Calculated properties

formula, symmetry, system, method, remark, result, measured
tetragonal MnZnGa2, P4/mmm, "substitutional Cu on the Zn site, 1 of 8 replaced", r2SCAN meta-GGA, -, lattice constant a 3.909 Å; lattice constant c 3.815 Å; mean distance from the doped site to its 12 nearest neighbours 2.713 Å; change in volume per atom -0.953 %, -
monoclinic SrLaCuTe3 (010) surface, P2_1/m, 8.7 Å thick, vdW-DF-cx, -, electron affinity 3.40 eV, -
monoclinic SnCSi8, Cm, -, sX-LDA, -, calculated band gap 0.00 eV, -
monoclinic La6GeTe5 (010) surface, C2/m, 6.7 Å thick, r2SCAN meta-GGA, -, work function 2.78 eV, -
monoclinic ordered In0.5Ga0.25Al0.25P, Pm, "substitutional Ge on the P site (site 3 of 8), 1 of 16 replaced", HSE06 hybrid DFT, "doubtful: a missing or small moment may come from starting with too little spin, or none", calculated widest gap near the Fermi level 1.438 eV; net spin moment of the cell 0.000 μB; largest spin moment on one atom 0.000 μB, "undoped In0.5Ga0.25Al0.25P (alloy, F-43m): band gap 2.25 eV (disordered alloy, at direct-indirect crossover composition)"
tetragonal Ti3Ni4Bi4, I-42m, -, r2SCAN meta-GGA, -, hole mass (harmonic mean over directions) 0.792 m_e, -
hexagonal Y3RhAl3Sn2 (10-10) surface, P-62m, 18.6 Å thick, r2SCAN+SOC, -, work function 3.44 eV, -
orthorhombic CaPtSi (010) surface, Pnma, 4.3 Å thick, HSE12, -, calculated band gap 0.00 eV, -
rhombohedral Mg2CdZn4O7, R3m, "neutral O monovacancy (site 2 of 7), 42-atom supercell, elemental reference states", DFT (PBEsol), -, defect formation energy 3.85 eV, -
Ba2TiMnSe6, -, "(10-10)-cut slab, approximately 12 Å thick", r2SCAN meta-GGA, not the ground state, net moment 0.29 μB/atom, -
Sc4Pd2AuGa, R-3m, -, HSE06 hybrid DFT, -, density of states within about 0.4 eV of the Fermi level 0.495 states/eV per atom, -
hexagonal Zr6Ga2P, P-62m, -, AM05, doubtful: it includes the strain energy of another functional's geometry, energy of formation -0.76 eV/atom, -
monoclinic Sr4SeSI4, C2/m, -, rev-vdW-DF2, -, bulk modulus 19 GPa, -
WC-type NbN, P-6m2, "Lu substituting for Nb, 1 in 18", r2SCAN+SOC, -, density of states within about 0.4 eV of the Fermi level 0.263 states/eV per atom, -
orthorhombic TaWSe4, Pmma, -, r2SCAN+rVV10, -, lattice constant a 12.98 Å; lattice constant b 3.379 Å; lattice constant c 5.854 Å; density 8.801 g/cm³; mean distance to the nearest neighbour 2.547 Å; mean spacing of the layers 6.492 Å, "W0.50Ta0.50Se2 (alloy, CdCl2 type, R-3m): density 8.999 g/cm³ (powder, X-ray density)"
Nb4Cu3, Cmmm, "Ta substituting for Nb (15-fold site), 1 in 16", r2SCAN meta-GGA, -, lattice constant a 4.946 Å; lattice constant b 8.563 Å; lattice constant c 5.021 Å; mean distance from the doped site to its 15 nearest neighbours 2.961 Å; change in volume per atom -0.042 %, -
HgZn2Te3, C2, -, r2SCAN meta-GGA, -, lattice constant a 7.823 Å; lattice constant b 4.277 Å; lattice constant c 10.11 Å, -
orthorhombic Ga3As2N, Cmc2_1, -, DFT-LDA, -, volume 17.9 Å³/atom, -
monoclinic ordered Ga0.5Al0.5P0.25Sb0.25As0.5, Pm, -, r2SCAN meta-GGA, -, volume 23.6 Å³/atom, -
trigonal AuCu5Sn3Bi3, P3m1, "substitutional Fe on the Cu site (site 1 of 5), 1 of 15 replaced", DFT (PBEsol), -, density of states within about 0.4 eV of the Fermi level 0.447 states/eV per atom; spin polarisation near the Fermi level -10.67 %; net spin moment of the cell 2.271 μB; largest spin moment on one atom 2.020 μB, -
monoclinic In3Ga3S2Te4, Cm, "two-dimensional crystal, 3 monolayers", DFT-LDA, -, hole mass (harmonic mean over directions) 1.582 m_e, -
CaAuSb, P63mc, "(10-10) surface, 4.0 Å film", DFT (PBEsol), -, ionization energy 3.72 eV, -
trigonal RhCoCu2Al6, P3m1, "neutral antisite Rh on the Al sublattice (next to 6 Al, 3 Co, 1 Cu and 1 Rh), 30-atom supercell, elemental reference states", DFT-LDA, doubtful: it includes the strain energy of another functional's geometry, defect formation energy 0.99 eV, -
monoclinic Mg2RhAl4Ge2, C2/m, "neutral antisite Rh on the Ge sublattice, supercell size: 36 atoms", HSE06 hybrid DFT, -, density of states within about 0.4 eV of the Fermi level 0.182 states/eV per atom, -
hexagonal Ti6CuTe2 (10-10) surface, P-62m, 18.3 Å thick, DFT (PBEsol), -, work function 3.76 eV, -
rhombohedral LiBa5Nb4O15, R-3m, "substitutional S on the O site (site 1 of 3), 1 of 15 replaced", HSE06 hybrid DFT, -, density of states within about 0.4 eV of the Fermi level 0.121 states/eV per atom, -
orthorhombic RbKAuAs (110) surface, Ama2, 9.7 Å thick, HSE06 hybrid DFT, -, calculated band gap 0.76 eV, -
tetragonal ordered Cs0.25Rb0.25K0.5CaSb, I4mm, -, PET-OMat-S (machine-learned potential), -, shear modulus (Hill average) 8.60 GPa; Young's modulus (Hill average) 22.25 GPa; highest zone-centre vibration of the computed cell 218.0 cm⁻¹; energy of mixing from RbKCa2Sb2 and CsKCa2Sb2 in the P4mm structure 0.400 meV/atom; Poisson's ratio (Hill average) 0.294; longitudinal speed of sound in a polycrystal 3.052 km/s, -
Ti5Rh4Pt, P4/mmm, "(110) surface, 8.2 Å film", r2SCAN+SOC, -, density of states within about 0.2 eV of the Fermi level 1.003 states/eV per atom, -
tetragonal CaAg3In (100) surface, I4mm, 8.2 Å thick, HSE06 hybrid DFT, -, calculated band gap 0.00 eV, -
AgSbSe3, C2/m, "neutral Se-on-Ag antisite, 30-atom cell, from the pure elements", DFT (PBEsol), -, defect formation energy 0.56 eV, -
rhombohedral NaLi2Rh3S6, R-3, -, rev-vdW-DF2, -, volume 16.5 Å³/atom, -